DFT results

[LAK on r²SCAN geometries] a-InGaZnO4 at a low density of 5.53 g/cm³, O atom (neighbours Ga at 1.82 Å (which has 4 O), In at 2.05 Å (5 O), In at 2.25 Å (4 O); 3.21 Å from the defect) at an O vacancy holding one H (charge -1; as H on metal; the missing O was bonded to 2 In and 1 Ga; nearest metals In at 1.9 Å, Ga at 1.9 Å, In at 2.1 Å, Zn at 3.9 Å and Zn at 3.9 Å) (remark: such values missed their lab check; a learned potential made the glass; metals trap two of the electrons, and in HSE06 such forms are almost never as stable as charge +1): ¹⁷O quadrupole coupling C_Q (eQV_zz/h) = 3.59 MHz, quadrupolar asymmetry = 0.29